Computed values

crystal  symmetry  case  method  remark  result
reaction SiOClBr(g) + e⁻ → SiOBr(g) + Cl⁻(g)  -  -  CCSD(T)//ωB97X-D3(BJ)  not checked against measurements  thermochemical threshold E_th(0 K) 0.71 eV
β-Si3N4  P6_3/m  Sb_Si defect, net spin 1 μB at charge 0 and 0 μB at charge -1, in a metastable form at charge -1  r2SCAN  one charge is never the lowest (negative U); such barriers missed their lab check, and real ones can be far lower  classical e⁻ capture barrier (CCD curve crossing, q_initial = 0) 0.29 eV; activation barrier for capture of an electron at charge 0, Marcus model 0.18 eV; classical thermal barrier for hole capture from the 1D configuration-coordinate model, starting charge state -1 1.25 eV; Marcus barrier for hole capture in charge state -1 0.81 eV
clean Si(001)-2×1 with a single Sn atom at the nearest non-bonded equivalent surface site  -  reaction PH3(g) → PH2* + H* (dissociative adsorption) at the two atoms of one dimer (bare Si and bare Si), 2.36 nm² cell  r²SCAN+rVV10  -  transition-state interatomic distance of the P–Si bond made in the reaction 2.28 Å; transition-state interatomic distance of the H–Si bond made in the reaction 2.05 Å; TS bond length of the P–H bond that is cleaved 1.57 Å; lower bound on the imaginary vibrational wavenumber of the transition state 920 cm-1
monoclinic HfO2  -  threefold O site  HSE06  -  NN O–O distance r(O–O) 2.52 Å; longitudinal force constant between O and its nearest O neighbour 5.0 eV/Å²; O–O distance to the 2nd nearest O neighbor 2.55 Å; O–O stretching force constant for the 2nd nearest O neighbor 5.0 eV/Å²
bare Ru(0001) slab  -  reaction [CH2O3S]H* + RuO4 → [CH2O3S]ORuO2(OH)* at a full inhibitor layer of methanesulfonic acid (bound by MeSO3H → CH3SO3* + ½ H2; 5.7 per nm²), 1.57 nm² cell, gas at 10 Pa  transition-state theory on r²SCAN+rVV10  not checked against measurements; each molecule is taken to wait as the bound ion; the adsorbed precursor is ionized, so this holds only at about one per cell; with estimated vibrations  Arrhenius activation energy of the surface reaction starting from the adsorbed state at 250 °C 1.30 eV; log10 of the pre-exponential factor for the reaction from the adsorbed state in s⁻¹ at 250 °C 11.4; log10(k/s⁻¹) from the adsorbed state at 250 °C -1.1
α-quartz SiO2  P3221  Hf on Si's site next to a vacancy of O, net spin 0 μB at charge +2 and 1 μB at charge +1, in a metastable form at charge +1  HISS  it has rearranged away from the named sites; one charge is never the lowest (negative U); an unsure charge correction; this method missed its lab check  (2+/+) double donor level above the valence band 5.31 eV; (2+/+) double donor level below the conduction band 3.67 eV
N on O's site in amorphous In-Ga-Zn oxide (In:Ga:Zn = 5:1:3)  -  at an O site originally bonded to Zn at 1.91 Å, Zn at 1.99 Å, In at 2.25 Å, Fermi level at the conduction band minimum, against ½N2 and ½O2  r2SCAN  a learned potential made the glass; not checked against measurements, and a related check on crystals missed; a single hole may be bound too weakly; one site in one model  formation energy in charge state 0 4.54 eV
amorphous In-Ga-Zn oxide (In:Ga:Zn = 1:1:2)  -  In atom (neighbours O at 2.10, 2.17, 2.21, 2.21, 2.25 and 2.28 Å; nearest metal Zn at 3.01 Å), defect-free, quenched sample 6  LAK ΔSCF on r²SCAN geometries  not checked against measurements; a learned potential made the glass  In 3d XPS binding energy shift vs. the mean over In atoms in the defect-free film 0.03 eV
gas-phase dissociation AlH3(OMe2) → AlH3 + Me2O  -  -  PBE0-D3(BJ)//ωB97X-D3(BJ)  not checked against measurements  D_0 0.95 eV
N_O in low-density a-InGaZnO4 (5.24 g/cm³)  -  at an O site originally bonded to Ga at 1.87 Å, In at 2.11 Å, In at 2.15 Å  HSE06 (relaxed in HSE06)  a learned potential made the glass; not checked against measurements, and a related check on crystals missed; one site in one model  V_O filling energy per ½N2 (charge 0 vacant, -1 occupied, ε_F at the CBM, negative if energy is released) -0.06 eV; V_O filling energy per ½N2 (charge +2 vacant, -1 occupied, ε_F at the CBM, negative if energy is released) -0.80 eV
bare, unpassivated NiSi(010) (space group No. 62, Pnma setting, b shortest)  -  N atom (bonded to 2 C, and to Si of the surface) of intact adsorbed pyridine, coverage 0.89 per nm²  PBEsol ΔSCF on r²SCAN+rVV10 geometries  its lab check passed, but had no case like this; the thin slab distorts; the surface is metastable, as it has a lower form  N 1s BE (vs. E_F, one-point calibration to experiment) 398.99 eV
initially bare m-ZrO2(-111) after adsorption of 10.5 HF/nm²  -  removal of one surface atom as ZrF4(g), 1.33 nm² cell  HSE06//r²SCAN+rVV10  not checked against measurements; a rebuilt layer, which a real surface needn't reach; an upper bound  minimum removal energy over the sites sampled, any ligands coming from the surface 2.31 eV
tetragonal (P42/nmc) HfO2 doped with 6.25 at.% Ti (cation basis)  -  clamped to the polar phase's (001) plane at -3% biaxial strain, in its own lowest orientation, one quasi-random Hf30Ti2O64 cell  HSE06 on r²SCAN+rVV10 geometries  the same calculation in r2SCAN+rVV10 missed its lab check; the tetragonal cell is distorted, and is tetragonal only on average  energy above the polar Pca2_1 film 5.1 meV per formula unit
gaseous GeMeF3⁺  -  doublet, cation of: trifluoro(methyl)germane  ωB97X-D3(BJ)  -  E_ZPE 1.121 eV; smallest harmonic wavenumber 81 cm-1; largest harmonic wavenumber 3213 cm-1
cubic BP  -  Y_B defect, neutral, Y relaxed off the site  PBEsol (partly with r²SCAN force constants) + T-matrix and Boltzmann transport  the same calculation in r2SCAN missed its lab check; may not be converged in the phonon mesh; from a small supercell, whose images affect the defect strongly  lattice thermal conductivity at 300 K for a defect concentration of 1 × 10¹⁷ cm⁻³ 490 W/mK; lattice thermal conductivity (LTC) with 1 × 10^18 defects/cm^3 at T = 300 K 451 W/mK; κ_lat(300 K) at a defect concentration of 1×10¹⁹ cm⁻³ 299 W/mK; κ_ph (T = 300 K, N_def = 1 × 10²⁰ cm⁻³) 107 W/mK
PbSe  Fm-3m  1/2[1-10](110) slip  HSE06 on r²SCAN geometries  not checked against measurements; the crystal is soft or unstable, so it depends on the cell's height  γ_us (normal relaxation only) 315 mJ/m²
amorphous InGaZnO_x (In/Ga/Zn molar ratio 2/2/1)  -  O atom (bonded to 1 In, 1 Ga and 2 Zn; 3.39 Å from the defect) at interstitial H (charge +1; as a hydroxyl; nearest metals Ga at 2.3 Å, Ga at 2.4 Å, Ga at 2.6 Å, Zn at 2.7 Å and In at 2.7 Å)  HSE06 on r²SCAN geometries  such values missed their lab check; a learned potential made the glass  ¹⁷O QCC (C_Q) -3.01 MHz
aqueous oxidation of the Si-H bond of Si(OSiH3)2(SiH3)-H (a cluster model of silicon's native oxide) by peracetic acid  -  3 further explicit waters, etchant at 1 mol/L, multistep oxidation  r²SCAN-D4/SMD//B3LYP-D4  this method missed its lab check; the change with temperature is unreliable  log10(k_Eyring/s⁻¹) per bond at 80 °C with 1 mol/L etchant 2.8
B2* on Co/Si-terminated CoSi(100)  -  -  RPBE//rev-vdW-DF2  the same calculation in rev-vdW-DF2 missed its lab check; the surface itself rearranges  E_f (vs. BH3(g), H2(g)) -1.11 eV
gas-phase ion-pair formation e⁻ + Al(NMe2)3 → Al(NMe2)2⁺ + NMe2⁻ + e⁻  -  -  PBE0-D3(BJ)//ωB97X-D3(BJ)  not checked against measurements  thermochemical threshold E_th(0 K) 9.71 eV
body-centered cubic W  -  migration of the Ti_W–V_W pair, path: the lowest for long-range travel  RPBE  a rival form or path lies close; the same calculation in PBEsol missed its lab check  lowest principal value of the elastic dipole difference, saddle point minus orientation-averaged ground state (positive = expansive) -3.8 eV; middle principal value of the elastic dipole difference between the transition state and the orientational average of the ground state, positive for expansion 4.9 eV; maximum eigenvalue of the elastic dipole difference P_saddle − ⟨P_gs⟩, with ⟨ ⟩ the average over orientations (positive = expansive) 5.4 eV
CH2CH* → CH2C* + H* on Al/Sc-terminated Al3Sc(111)  -  -  r²SCAN+rVV10//rev-vdW-DF2  not checked against measurements  reaction energy E_rxn, non-interacting separate adsorbates -0.09 eV
Cu2O(100) with 5.6 bridging OH per 100 Å² (model for the native oxide on copper)  -  reaction O-H* + Ti(NMe2)4 → O-Ti(NMe2)3* + HNMe2 (Ti(NMe2)4 = tetrakis(dimethylamido)titanium), 1.43 nm² cell  HSE06-D3(BJ)//r²SCAN+rVV10  r2SCAN+rVV10 missed its lab check on barriers  E_a from the adsorbed state 0.28 eV; transition-state energy relative to the separated reactants -0.96 eV
Al(C2H5)F on Al-terminated gamma-TiAl(110)  -  -  r²SCAN+rVV10//rev-vdW-DF2  the same calculation in rev-vdW-DF2 missed its lab check; the slab's lower magnetic state isn't used  energy of formation from Al(s), CH4(g), HF(g) and H2(g) -1.38 eV